Relaxed structures from a DFT study of Ni(Me-amd)2 adsorbed on Al/Ni-terminated NiAl(110) precovered with 1.8 CH3CH(CH2)CH3 per nm²

They can include metastable forms and reference structures, such as a clean host or a free molecule. Learned potentials proposed many of the starting structures, and made any amorphous part.

A slab (Al56C20H45N4Ni57), relaxed in rev-vdW-DF2 with the first 56 atoms held:
182
Lattice="14.112 0 0 -4.704 11.6418 0 0 0 27.5" pbc="T T F"
Ni 0 0 6
Ni 7.056 0 6
Al 4.704 0.832 6
Al 11.76 0.832 6
Ni 2.352 1.663 6
Ni 9.408 1.663 6
Al 0 2.495 6
Al 7.056 2.495 6
Ni 4.704 3.326 6
Ni 11.76 3.326 6
Al 2.352 4.158 6
Al 9.408 4.158 6
Ni 0 4.989 6
Ni 7.056 4.989 6
Al -2.352 5.821 6
Al 4.704 5.821 6
Ni 2.352 6.652 6
Ni 9.408 6.652 6
Al 0 7.484 6
Al 7.056 7.484 6
Ni -2.352 8.316 6
Ni 4.704 8.316 6
Al 2.352 9.147 6
Al 9.408 9.147 6
Ni 0 9.979 6
Ni 7.056 9.979 6
Al -2.352 10.81 6
Al 4.704 10.81 6
Ni 3.528 0 8.037
Ni 10.584 0 8.037
Al 1.176 0.832 8.037
Al 8.232 0.832 8.037
Ni 5.88 1.663 8.037
Ni 12.936 1.663 8.037
Al 3.528 2.495 8.037
Al 10.584 2.495 8.037
Ni 1.176 3.326 8.037
Ni 8.232 3.326 8.037
Al -1.176 4.158 8.037
Al 5.88 4.158 8.037
Ni 3.528 4.989 8.037
Ni 10.584 4.989 8.037
Al 1.176 5.821 8.037
Al 8.232 5.821 8.037
Ni -1.176 6.652 8.037
Ni 5.88 6.652 8.037
Al 3.528 7.484 8.037
Al 10.584 7.484 8.037
Ni 1.176 8.316 8.037
Ni 8.232 8.316 8.037
Al -1.176 9.147 8.037
Al 5.88 9.147 8.037
Ni -3.528 9.979 8.037
Ni 3.528 9.979 8.037
Al 1.176 10.81 8.037
Al 8.232 10.81 8.037
Ni 9.42 1.679 10.03
Ni 11.769 3.299 10.027
Al 4.691 5.83 10.028
Al 11.736 5.814 10
Al -0.06 7.447 10.043
Al 9.403 9.134 10.042
Ni 7.067 9.989 10.022
Al -2.347 10.807 10.043
Al 4.731 10.839 10.023
Ni -4.699 11.628 10.041
Ni 7.067 0.011 10.085
Al 4.712 0.826 10.069
Al 11.798 0.842 10.089
Ni 2.37 1.691 10.096
Al -0.016 2.465 10.072
Al 7.068 2.526 10.074
Ni 4.66 3.309 10.078
Al 9.38 4.149 10.064
Al 2.343 4.17 10.08
Ni -0.009 4.994 10.081
Ni 7.065 5.024 10.081
Ni 9.369 6.622 10.083
Ni 2.328 6.684 10.11
Al 7.049 7.501 10.057
Ni -2.352 8.323 10.088
Ni 4.687 8.331 10.085
Al 2.403 9.201 10.053
Ni 0.004 9.971 10.11
Ni 1.155 8.338 11.767
Ni 10.615 4.982 11.904
Ni 5.83 6.67 11.948
Ni 10.597 0.005 11.955
Ni 5.888 1.669 11.97
Ni 1.13 3.332 11.954
Ni 3.527 5.089 11.961
Ni -1.296 6.599 12.023
Ni 8.224 8.321 11.989
Ni -3.527 9.972 11.963
Ni 3.639 10.07 12.037
Ni -1.163 11.604 11.973
Al 1.197 0.781 12.103
Al 8.251 0.893 12.127
Al 10.61 2.476 12.098
Ni 8.229 3.359 12.088
Al -1.205 4.133 12.095
Al 5.836 4.172 12.083
Al 10.525 7.499 12.116
Al 5.93 9.152 12.131
Al 8.239 10.784 12.137
Ni 12.977 1.658 12.246
Al 1.115 5.854 12.325
Al 8.174 5.871 12.313
Al 3.523 7.542 12.329
Al -1.202 9.133 12.345
Al 1.204 10.835 12.339
Al 3.546 2.44 12.374
H 8.49 3.59 13.942
C 8.448 4.72 14.04
C -0.859 6.901 13.961
C 3.195 9.752 13.976
N 0.589 6.486 14.132
N 3.097 8.249 14.121
N -0.765 8.402 14.127
N 1.748 10.169 14.121
C 3.088 3.189 14.239
H 3.445 4.241 14.222
Ni 1.166 8.329 14.154
C 13.272 1.472 14.266
H 1.991 3.254 14.388
H 9.467 4.954 14.403
H 11.429 0.343 14.488
H 0.003 0.78 14.453
H -0.486 2.454 14.628
H 10.861 2.796 14.705
H 6.402 4.958 14.725
H -1.827 5.143 14.783
H 11.273 6.582 14.781
H 5.161 10.064 14.836
H 4.147 11.498 14.835
H 2.844 0.531 14.89
C -1.81 6.231 14.945
H 7.503 7.189 14.939
C 4.128 10.409 14.983
C 12.064 1.007 15.106
H 4.752 2.152 15.163
C 7.424 5.014 15.158
H 3.718 6.535 15.164
H -1.321 10.087 15.248
H 0.333 11.264 15.21
H 6.679 0.265 15.336
C 3.765 7.627 15.281
H 4.834 7.897 15.307
H -2.483 8.76 15.339
C -1.406 8.997 15.316
C 1.386 10.974 15.303
C 3.72 2.452 15.435
H 0.368 4.812 15.438
H 1.992 5.508 15.353
C 0.928 5.761 15.369
C 11.202 2.182 15.559
C 7.617 6.422 15.722
C 2.917 1.196 15.768
H 7.323 2.951 15.868
H -1.55 6.418 16.002
H 3.843 10.207 16.032
H 8.397 10.943 15.993
H 1.888 1.468 16.059
H 10.303 1.844 16.101
H 11.774 2.848 16.23
H 8.629 6.528 16.151
H 3.307 7.904 16.246
C 12.538 0.191 16.316
C 7.529 3.959 16.265
H 0.72 6.351 16.279
H -0.951 8.662 16.264
H 1.527 10.434 16.255
H 4.384 4.279 16.439
H 6.89 6.631 16.523
H 3.365 0.634 16.603
C 3.805 3.369 16.662
H 8.545 3.953 16.694
H 6.981 11.495 16.928
H 13.2 0.794 16.961
H 2.796 3.677 16.985
H 6.816 4.157 17.081
H 4.289 2.86 17.512

A slab (Al56C20H45N4Ni57), relaxed in rev-vdW-DF2 with the first 56 atoms held:
182
Lattice="14.112 0 0 -4.704 11.6418 0 0 0 27.5" pbc="T T F"
Ni 0 0 6
Ni 7.056 0 6
Al 4.704 0.832 6
Al 11.76 0.832 6
Ni 2.352 1.663 6
Ni 9.408 1.663 6
Al 0 2.495 6
Al 7.056 2.495 6
Ni 4.704 3.326 6
Ni 11.76 3.326 6
Al 2.352 4.158 6
Al 9.408 4.158 6
Ni 0 4.989 6
Ni 7.056 4.989 6
Al -2.352 5.821 6
Al 4.704 5.821 6
Ni 2.352 6.652 6
Ni 9.408 6.652 6
Al 0 7.484 6
Al 7.056 7.484 6
Ni -2.352 8.316 6
Ni 4.704 8.316 6
Al 2.352 9.147 6
Al 9.408 9.147 6
Ni 0 9.979 6
Ni 7.056 9.979 6
Al -2.352 10.81 6
Al 4.704 10.81 6
Ni 3.528 0 8.037
Ni 10.584 0 8.037
Al 1.176 0.832 8.037
Al 8.232 0.832 8.037
Ni 5.88 1.663 8.037
Ni 12.936 1.663 8.037
Al 3.528 2.495 8.037
Al 10.584 2.495 8.037
Ni 1.176 3.326 8.037
Ni 8.232 3.326 8.037
Al -1.176 4.158 8.037
Al 5.88 4.158 8.037
Ni 3.528 4.989 8.037
Ni 10.584 4.989 8.037
Al 1.176 5.821 8.037
Al 8.232 5.821 8.037
Ni -1.176 6.652 8.037
Ni 5.88 6.652 8.037
Al 3.528 7.484 8.037
Al 10.584 7.484 8.037
Ni 1.176 8.316 8.037
Ni 8.232 8.316 8.037
Al -1.176 9.147 8.037
Al 5.88 9.147 8.037
Ni -3.528 9.979 8.037
Ni 3.528 9.979 8.037
Al 1.176 10.81 8.037
Al 8.232 10.81 8.037
Ni 0.002 0.006 9.994
Al 9.41 4.194 10.039
Ni 0 5 10.05
Al 11.737 5.815 10.028
Ni 9.408 6.682 10.04
Al -0.013 7.498 10.041
Al 7.05 7.486 10.042
Ni 4.716 8.34 10.024
Al 2.364 9.166 10.046
Al 9.389 9.152 10.043
Ni 7.038 9.973 10.011
Al 4.691 10.836 10.025
Ni 7.009 0.017 10.094
Al 4.682 0.832 10.15
Al 11.751 0.83 10.062
Ni 2.327 1.652 10.054
Ni 9.434 1.705 10.082
Al -0.01 2.522 10.062
Al 7.047 2.509 10.068
Ni 11.71 3.301 10.073
Ni 4.719 3.356 10.074
Al 2.332 4.165 10.063
Ni 7.038 4.989 10.082
Al 4.702 5.847 10.063
Ni 2.342 6.646 10.058
Ni -2.384 8.308 10.097
Ni 0.02 10.01 10.134
Al -2.319 10.819 10.091
Ni 12.901 1.7 11.947
Ni 8.326 3.386 11.931
Ni -1.234 6.618 11.917
Ni 1.21 8.315 11.931
Ni -3.636 10.046 11.915
Al 3.506 2.498 12.021
Ni 3.547 5.045 11.964
Ni 10.557 5.046 11.977
Ni 5.886 6.704 11.985
Ni 8.194 8.335 11.954
Ni 3.556 10.017 11.952
Ni 5.847 11.62 11.951
Al 8.254 0.84 12.092
Al 1.065 0.864 12.094
Ni 5.91 1.741 12.056
Ni 1.135 3.345 12.063
Al -1.245 4.176 12.112
Al 3.544 7.545 12.148
Al -1.133 9.066 12.131
Al 8.187 10.832 12.129
Al 1.113 5.872 12.196
Al 8.241 5.885 12.155
Al 5.876 9.17 12.198
Ni 3.437 0.03 12.254
Al 5.864 4.244 12.266
Al 1.181 10.836 12.358
Al 10.561 7.561 12.463
Al 10.571 2.546 12.578
C 1.753 4.766 13.887
H 6.135 2.021 13.954
C 6.252 3.148 13.997
H 1.574 3.667 14.01
H 2.855 4.864 14.009
Ni -2.349 9.835 13.976
H 7.323 3.276 14.243
N 0.952 10.703 14.31
N -1.29 11.443 14.264
N -3.215 8.064 14.387
H 2.976 10.195 14.446
H 10.978 0.842 14.455
C 10.817 1.934 14.53
H -1.591 6.75 14.515
H 1.662 0.944 14.585
H 0.566 6.426 14.731
H 5.549 5.779 14.765
H 11.774 2.357 14.895
H 4.343 3.605 14.917
H -0.787 4.318 14.935
C -0.199 10.91 14.938
H 9.513 4.325 15.007
C 2.645 0.79 15.052
H 3.171 1.76 15.061
H 8.727 1.945 15.067
C 1.052 5.494 15.081
H 7.851 7.948 15.071
C 9.855 8.66 15.138
C 2.074 10.157 15.077
H 13.535 0.05 15.151
C 5.413 3.634 15.201
C -2.413 7.096 15.161
N 9.979 9.944 15.182
H 1.913 9.098 15.348
C 9.695 2.217 15.535
H 11.112 6.21 15.455
C 5.766 5.073 15.585
C -0.031 4.603 15.687
H 2.862 6.552 15.688
H 9.007 6.769 15.717
C 8.745 7.835 15.712
H 6.841 5.151 15.816
C 8.968 10.799 15.781
C 9.649 3.699 15.906
H 7.986 10.311 15.895
H 2.263 10.742 15.992
H 2.471 0.474 16.092
H 5.399 1.659 16.13
H 0.412 3.671 16.081
C 2.09 5.902 16.13
H -1.988 7.569 16.065
C 5.614 2.702 16.403
H 10.6 3.996 16.382
C -0.312 10.585 16.412
H 9.835 0.278 16.529
H 2.594 5.013 16.544
H -0.552 5.112 16.513
H 5.203 5.394 16.475
H 8.834 3.921 16.615
H 0.165 9.615 16.607
H 8.48 8.146 16.733
H -1.36 10.513 16.725
C 9.846 1.348 16.791
H 6.659 2.746 16.753
H 9.309 11.144 16.773
H 1.616 6.446 16.964
H 0.194 11.329 17.05
H 4.961 2.983 17.246
H 10.804 1.562 17.295
H 9.033 1.534 17.514

A slab (Al56C20H45N4Ni57), relaxed in rev-vdW-DF2 with the first 56 atoms held:
182
Lattice="14.112 0 0 -4.704 11.6418 0 0 0 27.5" pbc="T T F"
Ni 0 0 6
Ni 7.056 0 6
Al 4.704 0.832 6
Al 11.76 0.832 6
Ni 2.352 1.663 6
Ni 9.408 1.663 6
Al 0 2.495 6
Al 7.056 2.495 6
Ni 4.704 3.326 6
Ni 11.76 3.326 6
Al 2.352 4.158 6
Al 9.408 4.158 6
Ni 0 4.989 6
Ni 7.056 4.989 6
Al -2.352 5.821 6
Al 4.704 5.821 6
Ni 2.352 6.652 6
Ni 9.408 6.652 6
Al 0 7.484 6
Al 7.056 7.484 6
Ni -2.352 8.316 6
Ni 4.704 8.316 6
Al 2.352 9.147 6
Al 9.408 9.147 6
Ni 0 9.979 6
Ni 7.056 9.979 6
Al -2.352 10.81 6
Al 4.704 10.81 6
Ni 3.528 0 8.037
Ni 10.584 0 8.037
Al 1.176 0.832 8.037
Al 8.232 0.832 8.037
Ni 5.88 1.663 8.037
Ni 12.936 1.663 8.037
Al 3.528 2.495 8.037
Al 10.584 2.495 8.037
Ni 1.176 3.326 8.037
Ni 8.232 3.326 8.037
Al -1.176 4.158 8.037
Al 5.88 4.158 8.037
Ni 3.528 4.989 8.037
Ni 10.584 4.989 8.037
Al 1.176 5.821 8.037
Al 8.232 5.821 8.037
Ni -1.176 6.652 8.037
Ni 5.88 6.652 8.037
Al 3.528 7.484 8.037
Al 10.584 7.484 8.037
Ni 1.176 8.316 8.037
Ni 8.232 8.316 8.037
Al -1.176 9.147 8.037
Al 5.88 9.147 8.037
Ni -3.528 9.979 8.037
Ni 3.528 9.979 8.037
Al 1.176 10.81 8.037
Al 8.232 10.81 8.037
Al 11.766 0.834 10.017
Ni 9.416 1.672 10.004
Al 7.049 2.519 10.034
Ni 11.737 3.316 9.997
Al 4.702 5.836 10.036
Al 11.72 5.807 10.019
Al 9.404 9.145 10.033
Al 2.404 9.201 10.036
Ni 7.063 9.991 9.996
Al 4.729 10.84 10.024
Ni 0.034 0.012 10.115
Ni 7.056 0.01 10.096
Al 4.704 0.848 10.088
Al -0.008 2.492 10.057
Ni 4.669 3.32 10.085
Al 2.338 4.168 10.061
Al 9.389 4.154 10.051
Ni -0.015 5.008 10.071
Ni 7.086 5.04 10.079
Ni 9.359 6.635 10.087
Ni 2.343 6.676 10.108
Al -0.057 7.452 10.053
Al 7.05 7.503 10.056
Ni -2.344 8.303 10.067
Ni 4.685 8.334 10.076
Ni 0.016 9.972 10.112
Al -2.353 10.803 10.072
Ni 2.338 1.652 10.187
Ni 1.199 8.319 11.758
Ni 10.62 0.059 11.943
Ni 12.858 1.661 11.934
Ni 10.534 4.981 11.933
Ni 5.959 1.719 11.984
Ni 1.137 3.361 11.961
Ni 8.2 3.357 11.957
Ni 3.508 5.065 11.955
Ni -1.298 6.573 12.025
Ni 5.858 6.698 11.955
Ni 8.231 8.333 11.967
Ni -3.566 9.938 11.959
Ni 3.635 10.068 12.009
Ni -1.169 11.58 11.959
Al 8.275 0.907 12.121
Al -1.231 4.114 12.103
Al 5.865 4.235 12.09
Al 10.536 7.489 12.108
Al 5.93 9.177 12.11
Al 8.191 10.797 12.122
Al 10.553 2.522 12.193
Al 3.495 2.584 12.302
Al 1.136 5.823 12.333
Al -1.187 9.107 12.303
Al 1.234 10.803 12.313
Al 1.092 0.867 12.43
Al 3.552 7.538 12.354
Al 8.197 5.865 12.574
C -0.833 6.902 13.96
C 3.207 9.774 13.952
C 4.166 1.837 14.109
N 0.617 6.498 14.111
Ni 1.185 8.341 14.136
N 3.115 8.274 14.13
N -0.747 8.408 14.098
N 1.758 10.187 14.124
H 3.799 0.792 14.186
H 5.276 1.746 14.155
C 1.008 0.269 14.408
H -3.557 10.812 14.381
H 4.322 4.598 14.586
C 8.324 5.486 14.588
H 8.01 8.261 14.624
H 12.966 0.354 14.658
H -0.251 2.701 14.708
H 8.033 4.421 14.673
H -1.795 5.156 14.816
H 11.319 6.601 14.827
H 5.195 10.119 14.752
H 4.168 11.542 14.763
H 1.903 0.669 14.911
H 9.392 5.524 14.875
C 4.162 10.455 14.925
C -1.764 6.244 14.967
C -0.237 0.593 15.248
H 2.627 2.895 15.208
H 2.033 5.392 15.194
H 6.447 6.37 15.156
H -1.342 10.111 15.174
C 3.697 2.646 15.341
C 0.993 5.72 15.309
H 3.669 6.61 15.283
C 3.725 7.702 15.345
H -2.464 8.755 15.315
C -1.394 9.019 15.274
H 0.375 4.814 15.398
H 4.792 7.97 15.409
C 1.423 10.891 15.374
H 0.358 11.135 15.372
H 6.683 0.2 15.452
H 5.564 3.739 15.522
C 4.482 3.947 15.463
C 7.485 6.343 15.542
C -0.306 2.074 15.614
C 8.001 7.779 15.617
H -1.473 6.438 16.016
H 9.036 7.793 16.004
H 3.915 10.266 15.985
H 12.871 2.317 16.145
H 0.902 6.299 16.245
H -0.925 8.726 16.229
H 0.54 2.347 16.27
H 3.226 8.03 16.274
H 7.385 8.398 16.293
H 1.643 10.289 16.273
H 9.144 10.298 16.262
H 4.199 4.506 16.371
C 9.137 11.368 16.514
H 3.294 0.88 16.586
C 3.839 1.836 16.637
H 4.9 1.615 16.84
H 7.086 4.696 16.934
C 7.456 5.731 16.95
H -4.093 11.574 17.146
H 8.236 11.573 17.115
H 8.472 5.716 17.379
H 3.445 2.401 17.498
H 6.812 6.315 17.63

A slab (Al56C20H45N4Ni57), relaxed in rev-vdW-DF2 with the first 56 atoms held:
182
Lattice="14.112 0 0 -4.704 11.6418 0 0 0 27.5" pbc="T T F"
Ni 0 0 6
Ni 7.056 0 6
Al 4.704 0.832 6
Al 11.76 0.832 6
Ni 2.352 1.663 6
Ni 9.408 1.663 6
Al 0 2.495 6
Al 7.056 2.495 6
Ni 4.704 3.326 6
Ni 11.76 3.326 6
Al 2.352 4.158 6
Al 9.408 4.158 6
Ni 0 4.989 6
Ni 7.056 4.989 6
Al -2.352 5.821 6
Al 4.704 5.821 6
Ni 2.352 6.652 6
Ni 9.408 6.652 6
Al 0 7.484 6
Al 7.056 7.484 6
Ni -2.352 8.316 6
Ni 4.704 8.316 6
Al 2.352 9.147 6
Al 9.408 9.147 6
Ni 0 9.979 6
Ni 7.056 9.979 6
Al -2.352 10.81 6
Al 4.704 10.81 6
Ni 3.528 0 8.037
Ni 10.584 0 8.037
Al 1.176 0.832 8.037
Al 8.232 0.832 8.037
Ni 5.88 1.663 8.037
Ni 12.936 1.663 8.037
Al 3.528 2.495 8.037
Al 10.584 2.495 8.037
Ni 1.176 3.326 8.037
Ni 8.232 3.326 8.037
Al -1.176 4.158 8.037
Al 5.88 4.158 8.037
Ni 3.528 4.989 8.037
Ni 10.584 4.989 8.037
Al 1.176 5.821 8.037
Al 8.232 5.821 8.037
Ni -1.176 6.652 8.037
Ni 5.88 6.652 8.037
Al 3.528 7.484 8.037
Al 10.584 7.484 8.037
Ni 1.176 8.316 8.037
Ni 8.232 8.316 8.037
Al -1.176 9.147 8.037
Al 5.88 9.147 8.037
Ni -3.528 9.979 8.037
Ni 3.528 9.979 8.037
Al 1.176 10.81 8.037
Al 8.232 10.81 8.037
Ni 9.376 1.638 10.02
Al 7.046 2.51 10.045
Ni 2.357 6.643 10.006
Ni 9.414 6.655 10.044
Al 0.007 7.478 10.013
Ni -2.357 8.331 10.008
Ni 4.728 8.317 10.048
Al 2.354 9.136 10.038
Al 9.416 9.142 10.027
Al 4.696 10.803 10.007
Ni 7.075 0.018 10.066
Al 4.689 0.825 10.102
Al 11.766 0.823 10.077
Ni 2.389 1.693 10.112
Al -0.018 2.455 10.107
Ni 4.682 3.319 10.083
Al 2.345 4.166 10.052
Al 9.435 4.163 10.066
Ni -0.031 4.963 10.083
Ni 7.05 5.017 10.057
Al 4.736 5.844 10.092
Al 11.756 5.801 10.092
Al 7.051 7.475 10.094
Ni -0.004 9.993 10.053
Ni 7.056 9.966 10.052
Al -2.319 10.849 10.119
Ni 9.405 11.621 10.051
Ni 11.805 3.309 10.154
Ni 8.213 3.318 11.948
Ni 3.518 5.017 11.947
Ni -1.111 6.726 11.934
Ni 3.588 9.975 11.925
Ni 5.77 11.577 11.931
Ni 5.859 1.732 11.962
Al 10.495 2.433 12.049
Ni 1.183 3.336 11.964
Ni 1.144 8.276 11.957
Ni 8.301 8.326 11.962
Ni -3.558 9.963 11.962
Al 1.178 0.826 12.109
Al 5.881 4.191 12.147
Ni 10.607 4.965 12.083
Al 8.27 5.793 12.116
Al 3.484 7.494 12.102
Al 10.608 7.506 12.133
Al -1.203 9.146 12.091
Al 1.255 10.714 12.068
Ni 12.873 1.52 12.168
Al 1.198 5.809 12.164
Ni 5.929 6.725 12.212
Al 5.889 9.133 12.206
Al 8.23 10.771 12.198
Ni 3.62 0.072 12.274
Al -1.143 4.104 12.332
Al 3.506 2.579 12.439
Al 8.174 0.814 12.489
H 10.834 4.875 13.95
Ni 5.869 0.4 14.003
C 12.583 0.823 14.112
C 11.933 4.616 14.077
C 5.879 7.554 14.135
N 3.931 0.176 14.287
H 11.532 1.117 14.277
H -1.27 6.57 14.257
H 5.544 8.612 14.283
H 7.844 11.369 14.339
N 3.553 2.488 14.397
H 8.031 7.558 14.427
N 7.772 0.891 14.464
H 7.861 2.985 14.485
H 3.117 4.521 14.505
H 5.021 6.99 14.549
H -0.546 9.737 14.546
H 1.255 0.564 14.608
H 11.872 3.673 14.651
H 7.201 5.19 14.744
H -0.329 2.456 14.898
C -1.569 5.742 14.939
H 1.706 8.626 14.875
C 3.868 1.352 15.014
H 0.434 4.867 14.961
C 7.124 7.355 15.031
H -2.162 10.361 14.964
C -1.082 10.574 15.018
C 13.461 1.45 15.216
C 8.12 2.147 15.15
C 3.502 3.728 15.165
N 2.167 10.63 15.187
H 5.334 11.078 15.161
C 3.232 11.365 15.231
H 9.202 2.217 15.364
H 10.643 6.723 15.383
C 0.597 0.624 15.492
H 4.505 4.044 15.509
C 7.212 5.926 15.564
C -0.308 5.279 15.666
C 2.077 9.275 15.689
H 7.155 9.391 15.824
H -4.374 11.232 15.775
C 11.517 6.316 15.92
C 4.53 11.094 15.918
H 2.833 3.647 16.038
H 3.039 8.864 16.038
H 7.559 2.252 16.097
H 8.133 5.771 16.149
H -0.777 10.603 16.074
H 6.349 5.708 16.218
H 0.166 6.115 16.206
C 7.136 8.353 16.194
H 1.182 1.065 16.314
H 11.745 2.2 16.359
H -0.546 4.491 16.401
C 4.112 1.347 16.506
C 12.644 1.582 16.51
H -2.162 7.13 16.525
H 1.348 9.229 16.515
H 4.53 10.143 16.461
H 9.472 0.258 16.628
H 11.155 5.533 16.61
H 4.764 0.517 16.801
H 4.602 2.281 16.807
H 6.24 8.231 16.827
H 8.023 8.207 16.833
H 12.317 0.588 16.861
H 3.173 1.267 17.08
H 13.241 2.044 17.314

A slab (Al56C20H45N4Ni57, net moment 0.2 μB), relaxed in rev-vdW-DF2 with the first 56 atoms held:
182
Lattice="14.112 0 0 -4.704 11.6418 0 0 0 27.5" pbc="T T F"
Ni 0 0 6
Ni 7.056 0 6
Al 4.704 0.832 6
Al 11.76 0.832 6
Ni 2.352 1.663 6
Ni 9.408 1.663 6
Al 0 2.495 6
Al 7.056 2.495 6
Ni 4.704 3.326 6
Ni 11.76 3.326 6
Al 2.352 4.158 6
Al 9.408 4.158 6
Ni 0 4.989 6
Ni 7.056 4.989 6
Al -2.352 5.821 6
Al 4.704 5.821 6
Ni 2.352 6.652 6
Ni 9.408 6.652 6
Al 0 7.484 6
Al 7.056 7.484 6
Ni -2.352 8.316 6
Ni 4.704 8.316 6
Al 2.352 9.147 6
Al 9.408 9.147 6
Ni 0 9.979 6
Ni 7.056 9.979 6
Al -2.352 10.81 6
Al 4.704 10.81 6
Ni 3.528 0 8.037
Ni 10.584 0 8.037
Al 1.176 0.832 8.037
Al 8.232 0.832 8.037
Ni 5.88 1.663 8.037
Ni 12.936 1.663 8.037
Al 3.528 2.495 8.037
Al 10.584 2.495 8.037
Ni 1.176 3.326 8.037
Ni 8.232 3.326 8.037
Al -1.176 4.158 8.037
Al 5.88 4.158 8.037
Ni 3.528 4.989 8.037
Ni 10.584 4.989 8.037
Al 1.176 5.821 8.037
Al 8.232 5.821 8.037
Ni -1.176 6.652 8.037
Ni 5.88 6.652 8.037
Al 3.528 7.484 8.037
Al 10.584 7.484 8.037
Ni 1.176 8.316 8.037
Ni 8.232 8.316 8.037
Al -1.176 9.147 8.037
Al 5.88 9.147 8.037
Ni -3.528 9.979 8.037
Ni 3.528 9.979 8.037
Al 1.176 10.81 8.037
Al 8.232 10.81 8.037
Ni 14.1 0.002 10.034
Ni 2.331 1.661 10.012
Ni 9.417 1.664 10.018
Al 7.073 2.503 10.037
Ni 4.709 3.334 10.026
Ni 11.76 3.331 10.034
Al 2.342 4.141 10.048
Ni -0.028 4.993 10.044
Ni 7.066 5 10.041
Ni 9.398 6.639 10.008
Ni 2.371 6.653 10.044
Al 9.398 9.143 10.045
Ni 7.061 9.991 10.031
Al -2.358 10.801 10.043
Al 4.699 0.826 10.103
Al 11.759 0.837 10.068
Al -0.012 2.495 10.069
Al 9.411 4.155 10.062
Al -2.346 5.829 10.091
Al 4.72 5.813 10.061
Al -0.003 7.489 10.115
Al 7.065 7.493 10.051
Ni -2.338 8.318 10.086
Ni 4.707 8.313 10.066
Al 2.37 9.154 10.059
Al 4.703 10.816 10.076
Ni 2.322 11.623 10.137
Ni 0.019 9.966 10.236
Ni -3.571 9.983 11.949
Ni 10.607 0.006 12.003
Ni 12.924 1.657 12.004
Ni 5.94 1.785 11.956
Ni 1.162 3.298 11.991
Ni 8.233 3.341 11.991
Ni 3.535 4.95 11.959
Ni 10.567 4.974 11.987
Ni 5.921 6.67 11.976
Ni 1.301 8.292 11.981
Ni 8.23 8.322 11.984
Ni 3.574 10 12.025
Ni -1.295 11.617 11.965
Al 8.277 0.859 12.145
Al 3.516 2.481 12.143
Al 1.196 5.751 12.076
Ni -1.188 6.601 12.094
Al 10.514 7.461 12.102
Al 1.141 0.83 12.198
Al 10.581 2.491 12.169
Al -1.192 4.126 12.194
Al 5.886 4.207 12.197
Al 8.24 5.826 12.194
Al 3.598 7.411 12.171
Al 5.931 9.162 12.157
Al 8.229 10.812 12.205
Al -1.253 9.116 12.287
Al 1.141 10.903 12.365
C 2.827 8.484 13.812
H -0.838 6.892 13.941
H 3.149 9.559 13.901
C -1.144 7.98 14.049
H 1.732 8.533 14.013
H 5.855 1.611 14.239
H -0.438 11.11 14.367
C 0.67 11.139 14.357
H 10.876 7.649 14.529
H -0.246 8.403 14.537
H 2.523 5.789 14.651
H 4.47 7.335 14.714
H -2.86 10.098 14.749
H 7.97 0.357 14.82
H 9.086 3.602 14.79
C 5.834 0.807 15.015
C 3.478 7.727 15.018
C -2.317 8.004 15.049
H 0.995 10.276 14.966
H 10.824 3.837 15.099
C 9.816 4.024 15.513
H 6.445 4.859 15.516
H 9.666 5.113 15.534
C 2.615 6.543 15.451
C 7.244 0.697 15.582
H 10.44 0.883 15.569
C -2.607 9.409 15.572
H 3.851 1.444 15.671
H 1.601 6.878 15.727
H -1.872 6.009 15.826
H 11.79 1.971 15.915
H 4.342 9.542 15.879
H 7.591 1.667 15.976
C 4.854 1.273 16.095
H -1.727 9.816 16.098
H 7.456 6.154 16.199
C -2.051 7.029 16.201
C 3.705 8.696 16.183
H 3.054 6.039 16.326
H -3.452 9.398 16.278
C 10.994 1.378 16.387
C 6.622 5.473 16.424
H 2.567 11.606 16.406
H 2.745 9.103 16.542
H 5.202 2.209 16.559
H 5.72 6.086 16.588
N 9.669 3.477 16.834
H -1.159 7.344 16.769
H 4.76 0.512 16.89
H 11.211 6.989 16.901
H 11.452 0.598 17.007
H 4.197 8.187 17.028
C 10.077 2.25 17.183
H 4.035 3.991 17.589
N 6.934 4.667 17.576
Ni 8.211 3.344 18.013
N 9.452 1.942 18.324
C 6.032 4.099 18.382
C 4.575 4.44 18.438
H 4.435 5.528 18.383
H 3.944 11.617 18.378
H 10.365 0.109 18.842
C 9.389 0.618 18.891
N 6.673 3.178 19.105
H 5.851 1.246 19.351
H 4.113 4.076 19.364
H 9.099 0.687 19.948
C 6.066 2.166 19.926
H 5.119 2.509 20.373
H 6.746 1.896 20.746
